DFT results

The reaction O-Zr(C5H5)(NMe2)2* + NH3 → O-Zr(NH2)(NMe2)2* + CpH (co-reactant's ligand exchange; following O-H* + ZrCp(NMe2)3 → O-Zr(C5H5)(NMe2)2* + HNMe2; the grafted Zr is bonded to one O of the surface) on OH-terminated α-cristobalite SiO2(101) with 4.9 OH nm⁻² as single silanols (1.63 nm² surface cell) was studied in transition-state theory on RPBE//r²SCAN+rVV10 (remark: r2SCAN+rVV10 missed its lab check on barriers; a barrierless path may exist; a higher saddle may lie on the way), where its log10 of the reaction rate per free site (s⁻¹) from the gas phase at 1 Torr and 100 °C equals -12.0, its log10 of the reaction rate per free site (s⁻¹) from the gas phase at 1 Torr and 200 °C equals -8.8, its log10 of the reaction rate per free site (s⁻¹) from the gas phase at 1 Torr and 300 °C equals -6.7, its log10 of the reaction rate per free site (s⁻¹) from the gas phase at 1 Torr and 400 °C equals -5.2, its log10(k/s⁻¹) from the adsorbed state at 100 °C equals -3.9 and its log10(k/s⁻¹) from the adsorbed state at 200 °C equals -0.3.